When Pt3Ni3Co2 [Immm] is calculated with r²SCAN, the ΔEf is -0.1 eV per atom. We ran r²SCAN on Pt2Zr2La [I4/mmm] and found that its ΔEf is -1.0 eV per atom. We ran r²SCAN on BiIn4Ag [C2/m] and found that its ΔEf is 0.0 eV per atom. We ran r2SCAN+U on PdCoSr2O6 [P-1] and found that its ΔEf is -1.8 eV per atom. We ran r2SCAN+rVV10 on ScLaTe2 [R-3m] and found that its ΔEf is -1.6 eV per atom. We ran r2SCAN+rVV10 on NaBi2USe6 [R3] and found that its ΔEf is -0.9 eV per atom. We ran r²SCAN on Zn3MgSb3 [R-3] and found that its ΔEf is -0.1 eV per atom. When Hg2CuLiBr6 [P1] is calculated with r2SCAN+rVV10, the ΔEf is -0.7 eV per atom. We ran r2SCAN+rVV10 on C4H7LiO2 [P21/c] and found that its ΔEf is -0.6 eV per atom. We ran r2SCAN+rVV10 on PtRb2BrCl3 [Amm2] and found that its ΔEf is -1.5 eV per atom. When SnPt6Ni2 [C2/m] is calculated with r²SCAN, the ΔEf is -0.2 eV per atom. When Co3MnTi4 [P4/mmm] is calculated with r²SCAN, the ΔEf is -0.3 eV per atom. When NpPbF6 [Fm-3m] is calculated with r²SCAN, the ΔEf is -3.4 eV per atom. We ran r²SCAN on RbKZnF4 [I4mm] and found that its ΔEf is -2.9 eV per atom. We ran r²SCAN on NpScBa2O6 [C2/m] and found that its ΔEf is -3.5 eV per atom. We ran r2SCAN+rVV10 on Zn2SbBr [I-42d] and found that its ΔEf is -0.3 eV per atom. We ran r2SCAN+rVV10 on Fr4Sb2S5 [Cm] and found that its ΔEf is -1.0 eV per atom. We ran r²SCAN on Rh6YAs4 [P-6m2] and found that its ΔEf is -0.8 eV per atom. When InMgCu2S4 [I-42m] is calculated with r²SCAN, the ΔEf is -0.8 eV per atom. We ran r²SCAN on Rb4FrF5 [C2/m] and found that its ΔEf is -2.8 eV per atom. We ran r²SCAN on Zn2Mg2CsP3 [P-4m2] and found that its ΔEf is -0.6 eV per atom. We ran r²SCAN on BiSn3Pd4La2 [P-4m2] and found that its ΔEf is -0.8 eV per atom. When C24H32O5 [P1] is calculated with r2SCAN+rVV10, the ΔEf is -0.2 eV per atom. When GaZrRh2 [I4/mmm] is calculated with r²SCAN, the ΔEf is -0.9 eV per atom. We ran r²SCAN on Zr6Pd7Al16 [Fm-3m] and found that its ΔEf is -0.8 eV per atom. We ran r²SCAN on Pt9PdCo2 [P4/mmm] and found that its ΔEf is -0.1 eV per atom. We ran r2SCAN+U+rVV10 on MnRb2Br5 [I4mm] and found that its ΔEf is -1.5 eV per atom. We ran r²SCAN on AlHfSc14 [Amm2] and found that its ΔEf is 0.0 eV per atom. We ran r²SCAN on InAgYGd [F-43m] and found that its ΔEf is -0.5 eV per atom. When Pu3K4SbS8 [R-3m] is calculated with r2SCAN+rVV10, the ΔEf is -1.7 eV per atom. We ran r2SCAN+U on CsCdMoF6 [Imma] and found that its ΔEf is -2.8 eV per atom. When Ti9Na2O19 [C2/m] is calculated with r²SCAN, the ΔEf is -3.2 eV per atom.